[PET-OMat-S (machine-learned potential)] Nb3CN2 in No. 155, Sb incorporated on the Nb sublattice (Sb_Nb) (site 1 of 2), 1 of 24 replaced: substitution energy E_sub = 5.55 eV
[DFT-LDA] IrRu3(100) slab in No. 59, slab thickness = 4.3 Å: DOS within ~0.2 eV of E_F = 1.500 states/eV per atom
[HSE] Ni8N(111) slab in No. 225, slab thickness = 4.1 Å (remark: doubtful): total magnetic moment per atom = 0.80 μB per atom
[GGA-PBEsol] Pt5TiMg4(110) slab in No. 123, slab thickness = 4.1 Å: DOS within ~0.2 eV of E_F = 0.573 states/eV per atom